Computed values

When CuAl2PSe2 (I-4m2) is calculated with LDA, the energy of formation is -0.6 eV/atom.
We ran PBEsol on Mg3Hg3Se5Te (P3m1) and found that its elastic constant C44 is 11.92 GPa, its Poisson's ratio (Hill average) is 0.368, its longitudinal speed of sound in a polycrystal is 3.339 km/s, its transverse speed of sound in a polycrystal is 1.526 km/s and its elastic Debye temperature is 167.5 K.
We ran HSE06 on ScPd6Sn2 (P-62m) and found that its computed band gap is 0.0 eV.
We ran rVV10 on C10H2CuF12O4 (P-1) (at 2 GPa) and found that its largest spin moment on one atom is 0.592 μB.
When Mg2MnBr6 (R-3) is calculated with evGW@r2SCAN, the computed band gap is 6.5 eV.
We ran HSE12s+SOC on Ba10N4SeS3 (P1) and found that its computed smallest direct gap is 1.537 eV and its hole mass (harmonic mean over directions) is 2.641 m_e.
We ran LDA on CoNiCu (P3m1) and found that its density of states within about 0.2 eV of the Fermi level is 1.026 states/eV per atom, its mean Fermi velocity is 3.046 10⁵ m/s, its spin polarisation near the Fermi level is -63.89 %, its largest spin moment on one atom is 1.476 μB, its magnetocrystalline anisotropy (positive for an easy axis) is 0.040 meV/atom and its magnetocrystalline anisotropy per volume (positive for an easy axis) is 0.615 MJ/m³.
When CaSnZn2O4 (P2/m) is calculated with MACE-MPA-0 (machine-learned potential), the lowest optical phonon at the zone centre (negative if imaginary) is -89.01 cm⁻¹.